formula, space group, case, method, result
W3Mo5, P4mm, "neutral W-on-Mo antisite (site 1 of 4), 32-atom cell", optPBE-vdW, density of states within about 0.4 eV of the Fermi level 0.623 states/eV per atom
tetragonal Sr2TiPd3As4, "P-4m2, no. 115", -, WC, density of states within about 0.4 eV of the Fermi level 0.474 states/eV per atom
trigonal CaPdSn, "P31m, no. 157", "Ag replacing Pd (next to 6 Ca and 3 Sn), 1 out of 9", PBEsol, substitution energy 0.92 eV
monoclinic Tl3SeF, "P2_1/m, no. 11", "(100)-oriented surface, d_slab = 15.2 Å", r2SCAN, mean distance to the nearest neighbour 2.680 Å; distance between the film's outermost nuclei 14.15 Å; shortest distance between two atoms 2.424 Å